DFT results

When orthorhombic Mg5 S1 Se4 in Immm, #71 is calculated with HSEsol, the formation energy is -1.47 eV/atom.
We ran HSE on orthorhombic strontium yttrium copper sulfide SrYCuS3 in Pnma, #62 and found that its volume is 21.9 Å³/atom.
When cubic Ag8 Br48 Cs16 Ga1 Sc7 in Fm-3m, #225 is calculated with HSEsol, the magnetic moment is 0.00 μB/atom.
We ran r²SCAN on SrMg2Bi2 in P-3m1 and found that its formation energy is -0.76 eV/atom.
When tetragonal Be1 Cu2 Ge1 S4 in I-42m, #121 is calculated with r²SCAN, the magnetic moment is 0.00 μB/atom.
We ran r²SCAN on tetragonal lanthanum nickel tin antimonide La2Ni4SnSb3(103) surface in P-4m2, #115 (spin-unpolarized) and found that its surface energy is 1.00 J/m2.
When trigonal actinium oxide in P-3m1, #164 is calculated with G0W0 with the Bethe-Salpeter equation (from r²SCAN), the energy of the lowest direct exciton by G0W0 and the Bethe-Salpeter equation is 5.04 eV and the computed binding energy of the exciton that the optical gap counts is 0.46 eV.
When cubic intermetallic HgPb7 in Fm-3m, #225 is calculated with r²SCAN+rVV10, the formation energy is 0.01 eV/atom.
When triclinic C2 Ca1 Fe1 O6 in P-1, #2 is calculated with r²SCAN+U, the magnetic moment is 0.00 μB/atom.
When rhombohedral potassium copper antimonide K5CuSb2 in R-3m, #166 is calculated with r²SCAN, the density is 2.92 g/cm³, the energy above competing phases is 1 meV/atom and the cohesive energy is 2.15 eV/atom.
We ran HSE on Cs8K8Pb15RuCl48 in P-1 and found that its computed least direct gap is 2.71 eV.
We ran a search for hops corrected in HSE06 (with a learned potential, which alone relaxed some or all structures) on merwinite (tricalcium magnesium disilicate) and found that its migration barrier for interstitial Cu along the easiest path, by HSE06 is 0.251 eV.